Simulation summary

AlB3P2As2 in P3m1, +1% biaxial strain in the (0001) plane
functional: HSE
remark: without LO-TO splitting
highest optical phonon frequency at Γ: 769 1/cm

AlB4N5 in I-4, under 2 GPa
functional: r²SCAN
average volume per atom: 6.7 Å³ per atom

CaScZn4 in F-43m, with the lattice vectors of CaYZn4
functional: DFT-LDA
electronic DOS in a window of about ±0.2 eV centered on the Fermi energy: 0.506 states/eV per atom

ordered Al0.75Ga0.25O in P1, -1.2% [001] uniaxial strain
functional: r²SCAN
strain energy: 0.937 meV/atom
applied uniaxial stress (σ > 0 for tension): -1.682 GPa

Cu2HfRb2S4 in C222, +1.5% [001] uniaxial strain
functional: r²SCAN
remark: without LO-TO splitting
highest optical phonon frequency at Γ: 386 1/cm

CGeW2 in P63/mmc, with the lattice vectors of Nb2GeC
functional: r²SCAN
remark: without LO-TO splitting
highest optical phonon frequency at Γ: 555 1/cm

LuNaPo2 in R-3m
functional: DD-PBE0
theoretical minimum direct energy gap: 1.993 eV

N4Ta2VZr in P4mm
functional: PBEsol+DMFT
remark: not the ground state
maximum dynamically screened moment of a d shell in the paramagnetic state: 1.242 μ_B
maximum short-time (τ = 0) d-shell moment: 2.055 μ_B
quasiparticle mass renormalization: 2.217

Ag2CrInO4 in C2/m
functional: r²SCAN
remark: not the ground state
CBM effective mass: 0.48 m_e

ordered AlP0.2Sb0.8 in I-4
functional: r²SCAN
average volume per atom: 27.4 Å³ per atom

GeNiPd in P4/nmm
functional: rev-vdW-DF2
wavenumber of the lowest-lying optical phonon at the Brillouin zone centre (negative if imaginary): 89.75 1/cm

ordered GaTe0.125Se0.875 in P3m1, +1.5% strain along [11-20], no Poisson relaxation
functional: r2SCAN+D3(BJ)
avg. NN distance rNN: 2.459 Å
minimum first-shell coordination distance d_min of Te: 2.594 Å
d_max from Te to its first coordination shell: 2.598 Å

Ag3Au2 in Immm
functional: HSE
average volume per atom: 17.6 Å³ per atom

Ga3InN3Sb in P3m1
functional: r²SCAN
ΔHf: -0.14 eV per atom

MgNi2Si2 in I4/mmm
functional: r²SCAN
bulk resistivity × MFP, c direction: 10.84 10⁻¹⁶ Ω m²

delafossite AgAlO2 in R-3m, at 3 GPa
functional: PET-OMAD-S (machine-learned potential)
G_VRH: 63.07 GPa
Young's modulus (Voigt–Reuss–Hill average): 169.3 GPa
c11: 316.1 GPa
c12: 91.10 GPa
c13: 78.03 GPa
c33: 516.1 GPa